When Mg_Al in TiAl3 [I4/mmm] (lowest-energy inequivalent site) is calculated with PBEsol on r2SCAN geometries (remark: not checked against measurements), the Mg impurity formation energy, referenced to bulk Mg and bulk Al is 1.02 eV.
When O trapped at a vacancy of Si in Ni3Si [Pm-3m] (O next to 4 Ni, including the vacancy's formation, O taken from H2O with release of H2, removed Si referred to the pure element) is calculated with r2SCAN+rVV10 on rescaled r2SCAN geometries (remark: not checked against measurements), the heat of solution without zero-point correction is 5.80 eV and the dissolution energy with r2SCAN zero-point correction is 5.56 eV.
We ran optB86b-vdW on r2SCAN geometries on Cu on Hf's site in HfB2 [P6/mmm] (remark: not checked against measurements; may not be converged with the cell's size) and found that its Cu impurity formation energy, referenced to bulk Cu and bulk Hf is 4.78 eV.
We ran PBEsol on rescaled r2SCAN geometries on H trapped at a vacancy in W [Im-3m] (H next to 5 W, including the vacancy's formation, H taken from H2 gas) (remark: not checked against measurements) and found that its heat of solution without zero-point correction is 2.96 eV.
When an Sb atom inserted into amorphous Si2N2O (+1 charge state, Fermi level at the middle of the gap, averaged over supercells using the most stable site in each) is calculated with PBEsol on r2SCAN geometries (remark: not checked against measurements; a learned potential made the glass; the guest binds to a flaw of the glass in some cells; this method may prefer other sites), the insertion energy relative to bulk Sb is 2.43 eV and the solution energy relative to a free Sb atom is -0.67 eV.
When B_i in WSi2 [I4/mmm] (B incorporated from B2H6 with loss of H2, at its preferred site coordinated to 4 Si and 4 W) is calculated with RPBE on rescaled r2SCAN geometries (remark: not checked against measurements), the heat of solution without zero-point correction is 2.86 eV and the dissolution energy with r2SCAN zero-point correction is 2.54 eV.
When H trapped at a vacancy in Fe [Im-3m] (ferromagnetic phase, 5 Fe in the first shell of H, counting vacancy creation, H2 gas as the hydrogen source) is calculated with RPBE (remark: not checked against measurements), the heat of solution without zero-point correction is 1.78 eV and the zero-point-corrected energy of solution ΔE_sol is 1.78 eV.
When an Y atom inserted into amorphous SiO2 (charge 0 e, most stable site in each amorphous cell, cell-averaged) is calculated with DD-PBE0 on r2SCAN geometries (remark: not checked against measurements; a learned potential made the glass), the solution energy relative to a free Y atom is -3.46 eV.
When Co_Ti in Ti3SiC2 [P63/mmc] (lowest-energy inequivalent site) is calculated with RPBE on r2SCAN geometries (remark: not checked against measurements), the Co impurity formation energy, referenced to bulk Co and bulk Ti is 2.60 eV.
We ran r2SCAN+rVV10 on rescaled r2SCAN geometries on O trapped at a vacancy of Nb in NbAl3 [I4/mmm] (O adjacent to 4 Al, relative to the defect-free crystal and gas-phase O2, pure Nb as reservoir for the removed Nb) (remark: not checked against measurements) and found that its heat of solution without zero-point correction is -0.81 eV and its dissolution energy with r2SCAN zero-point correction is -0.80 eV.
We ran PBEsol on rescaled r2SCAN geometries on B trapped at a vacancy of Ti in Ti2AlC [P63/mmc] (B next to 3 C, including the vacancy's formation, B taken from α-rhombohedral B, removed Ti referred to the pure element) (remark: not checked against measurements) and found that its heat of solution without zero-point correction is 3.84 eV.
When F_i in WN [Pm-3m] (ground-state site, kick-out geometry with F on the N site, F neighbors: 4 W and 1 N, matrix N shifted off-lattice, F source: HF, by-product: H2) is calculated with RPBE on rescaled r2SCAN geometries (remark: not checked against measurements; the lowest interstitial has a host atom off its site, which may take a high barrier to reach; in the undisturbed crystal it would dissolve less, bind to vacancies much more strongly and perhaps move faster), the heat of solution without zero-point correction is 2.36 eV and the dissolution energy with r2SCAN zero-point correction is 2.31 eV.